Calculated properties

Task: estimate the HSE06 result for Cs₂GeS₄ (C2/m).
Answer: calculated energy band gap 3.4 eV

Task: estimate the r2SCAN result for Rb₂KPu₃O₁₂ (R3̄m).
Answer: distance to the convex hull 37 meV/atom, E_coh per atom 4.94 eV atom⁻¹, mass density 5.98 g/cm³ and SOC-corrected formation energy -2.467 eV atom⁻¹

Task: estimate the r2SCAN+rVV10 result for Rb3GdP2S8 (P21).
Answer: μ_Gd 6.98 μ_B

Q: What does r2SCAN + SOC give for Mg₁₄CdZnO₁₆ (Pmmm)?
A: The SOC-induced valence-band spin splitting is 0.00 meV, the linear-in-k valence-band spin-splitting parameter is 0.00 eV Å, the spin-orbit-induced spin splitting in the conduction band is 0.00 meV and the coefficient α of the linear-in-k spin splitting in the conduction band is 0.00 eV Å.

Q: What does r2SCAN+rVV10 give for Sb₄O₅Cl₂ (P2₁/c)?
A: The ΔHf is -1.4 eV atom⁻¹.
Measurements on it find a formation enthalpy of -354.5 kcal/mol (298 K).

Task: estimate the r2SCAN+U shifted to the HSE06 gap result for FeScF6 (R-3).
Answer: direct absorption onset at α = 1 μm⁻¹ 5.65 eV, calculated absorption onset energy minus bandgap 0.05 eV, direct absorption onset at α = 10 μm⁻¹ 6.30 eV, direct absorption coefficient at 589 nm 0.00 per μm and theoretical maximum power conversion efficiency of a 0.5 μm thick solar cell from direct absorption 0.0 %

Task: estimate the r2SCAN result for Mg8IrSn2 (Immm).
Answer: interband ε2 at 3 eV 18 and interband ε2 at 5 eV 3.7

Q: What does r2SCAN give for Ra₂AgF₆ (Cmce)?
A: The mean atomic volume is 17 A^3/atom.

Q: What does r2SCAN give for ZrMnSi (Pnma)?
A: The shear modulus μ is 99.4 GPa, the Young's modulus of elasticity is 237 GPa, the Poisson ratio is 0.19, the mass density is 5.94 g/cm³, the K is 127 GPa and the universal anisotropic index is 0.23.

Q: What does r2SCAN give for Mg₃RhPt₂ (P4/mmm)?
A: The DOS(EF) (with SOC) is 0.25 per eV per atom and the atomization energy per atom with SOC is 4.19 eV atom⁻¹.

Q: What does r2SCAN+U give for CrP₄O₁₂ (P1̄)?
A: The ΔHf is -2.2 eV atom⁻¹.

Q: What does r2SCAN+rVV10 give for Ag₂I₂Cl₅ (C2/m)?
A: The DOS(EF) (with SOC) is 0.40 per eV per atom.

Q: What does r2SCAN+U shifted to the HSE06 gap give for SrNi₂(PO₄)₂ (R3̄)?
A: The static refractive index n(0) is 1.75, the optical dielectric constant is 3.05, the refractive index n (λ = 589 nm) is 1.76, the birefringence in the long-wavelength limit is 0.003, the Δn at 589 nm is 0.003 and the Abbe number Vd is 58.

Task: estimate the r2SCAN result for Mg₃Au₂Sn (P4/mmm).
Answer: Bader volume averaged over Mg sites 6.3 Å3, Bader volume averaged over Au sites 31.1 Å3 and Bader volume averaged over Sn sites 36.2 Å3

Q: What does r2SCAN+rVV10 shifted to the HSE06 gap give for Ce2PbAt2 (P-3m1)?
A: The no(589 nm) is 2.17 and the refractive index along the c axis at 589 nm is 2.79.

Task: estimate the r2SCAN result for LaY₃O₆ (C2).
Answer: shear modulus μ 57.2 GPa, Young's modulus of elasticity 151 GPa, Poisson ratio 0.32, mass density 5.28 g/cm³, K 139 GPa and universal anisotropic index 0.11